Simulation summary

| Formula | Symmetry | System | Theory | Remark | Result |
|---|---|---|---|---|---|
| Y-Sc-Ag-Cu compound YScAgCu | - | (110)-oriented film, t ≈ 10 Å, outermost Y atoms replaced with La | PBEsol | - | average nearest-neighbor distance 2.756 Å; thickness d from the bottommost to the topmost atom 8.353 Å; nearest-neighbour distance from a substitution site to the rest of the slab 2.902 Å |
| Cr-Ir compound CrIr₅ | Cmmm, #65 | (010) slab, slab thickness = 11.4 Å | PBEsol | - | average nearest-neighbor distance 2.586 Å; z_max − z_min of the slab's atomic positions 9.220 Å; min. internuclear distance 2.538 Å |
| palladium tin selenide Pd₅SnSe₂ | I4/mmm, #139 | 2D form, 1 monolayer | r²SCAN+D3(BJ) | - | average nearest-neighbor distance 2.572 Å; thickness d from the bottommost to the topmost atom 6.975 Å; unit cell dimension a 3.980 Å |
| Nb3Ru | Cmcm | (010) surface, 9.0 Å film | r2SCAN | - | average nearest-neighbor distance 2.685 Å; z_max − z_min of the slab's atomic positions 6.848 Å; min. internuclear distance 2.579 Å |
| Mn-Co compound MnCo₃ | P-6m2, #187 | (11-20) slab, slab thickness = 7.3 Å | PBEsol | doubtful | average nearest-neighbor distance 2.371 Å; z_max − z_min of the slab's atomic positions 6.527 Å; min. internuclear distance 2.350 Å |
| Ba-Sr-Au compound Ba₄SrAu₅ | P4/mmm, #123 | (110) slab, slab thickness = 11.0 Å | r2SCAN | - | average nearest-neighbor distance 3.274 Å; z_max − z_min of the slab's atomic positions 8.663 Å; min. internuclear distance 3.151 Å |
| Au-Al compound Au₄Al | Cmmm, #65 | (010) slab, slab thickness = 4.9 Å | r2SCAN | - | average nearest-neighbor distance 2.609 Å; z_max − z_min of the slab's atomic positions 2.968 Å; min. internuclear distance 2.606 Å |
| magnesium oxide MgO | P6₃mc, #186 | (11-20) slab, slab thickness = 6.5 Å | HSE06 | - | average nearest-neighbor distance 1.910 Å; z_max − z_min of the slab's atomic positions 4.814 Å; min. internuclear distance 1.877 Å |
| stannite Cu₂CdGeS₄ | - | (100) slab, slab thickness = 5.5 Å | r2SCAN | - | average nearest-neighbor distance 2.213 Å; z_max − z_min of the slab's atomic positions 5.379 Å; min. internuclear distance 2.148 Å |
| IrSi | P21/c | (100) surface, 8.4 Å film | r2SCAN | - | average nearest-neighbor distance 2.408 Å; z_max − z_min of the slab's atomic positions 6.542 Å; min. internuclear distance 2.400 Å |
| zircon-type LuVO₄ | - | (100) slab, slab thickness = 3.5 Å | HSE06 | - | average nearest-neighbor distance 1.786 Å; z_max − z_min of the slab's atomic positions 2.493 Å; min. internuclear distance 1.676 Å |
| vanadium cobalt germanide VCoGe | Pnma, #62 | (100) slab, slab thickness = 14.9 Å | r2SCAN | - | average nearest-neighbor distance 2.331 Å; z_max − z_min of the slab's atomic positions 13.40 Å; min. internuclear distance 2.249 Å |